Calculated properties

crystal  space group  system  method  bond length N-O (at the defect) [Å]
HfZrO4  Pc  Mg on Hf's site next to N on O's site, polar orthorhombic phase, Hf and Zr in alternate (001) planes, charge -1, at a 3-fold site of O, C1 symmetry  RPBE at r²SCAN's lattice  1.526